DFT results

1. non-crystalline InGaZnO₄ formed by cooling at 3 kelvin per picosecond, O atom (bonded to 1 Ga and 2 Zn at 1.87 to 1.95 Å), pristine structure from quench run 8: LAK on r²SCAN geometries (remark: such values missed their lab check; a learned potential made the glass) oxygen-17 quadrupolar coupling C_Q -3.57 MHz
2. amorphous InGaZnO_x (In/Ga/Zn molar ratio 4/2/3), O atom (bonded to 2 In and 2 Zn; 2.79 Å from the defect) at an O vacancy (charge 0; the missing O was bonded to 2 In and 2 Zn; nearest metals In at 1.7 Å, In at 2.2 Å, Zn at 2.2 Å, Zn at 2.6 Å and In at 3.4 Å): r2SCAN (remark: such values missed their lab check; a learned potential made the glass) oxygen-17 quadrupolar coupling C_Q 3.16 MHz, electric field gradient asymmetry parameter 0.25
3. amorphous InGaZnO_x (In/Ga/Zn molar ratio 1/1/4), O atom (bonded to 2 Ga and 1 Zn; 3.25 Å from the defect) at an O vacancy (charge +2; the missing O was bonded to 1 In, 1 Ga and 2 Zn; nearest metals Zn at 1.7 Å, Zn at 2.1 Å, Ga at 2.3 Å, In at 2.7 Å and Zn at 3.1 Å): LAK on r²SCAN geometries (remark: such values missed their lab check; a learned potential made the glass) oxygen-17 quadrupolar coupling C_Q 5.02 MHz
4. amorphous InGaZnO_x (In/Ga/Zn molar ratio 1/2/1), O atom (bonded to 2 Ga and 1 Zn; 3.45 Å from the defect) at interstitial H (charge -1; as H on metal; nearest metals In at 1.8 Å, Ga at 2.2 Å, Ga at 2.7 Å, Zn at 3.1 Å and In at 3.1 Å): HSE06 on r²SCAN geometries (remark: such values missed their lab check; a learned potential made the glass; usually not the lowest form at this charge) oxygen-17 quadrupolar coupling C_Q 5.54 MHz